RhAsS (space group P213); r²SCAN; n-type DOS effective mass 6.3 m_0; Nc at room temperature 3.9e+20 cm⁻³; ΔE to next CB 0.00 eV; effective hole mass 0.47 m_0; hole DOS effective mass 2.5 m_0; valence band effective density of states Nv at room temperature 9.9e+19 cm⁻³
ordered Cs0.5Rb1.5CuAs (space group Pm); r2SCAN+rVV10; n-type DOS effective mass 0.39 m_0; Nc at room temperature 6.1e+18 cm⁻³; ΔE to next CB 0.33 eV; effective hole mass 2.4 m_0; hole DOS effective mass 2.1 m_0; valence band effective density of states Nv at room temperature 7.4e+19 cm⁻³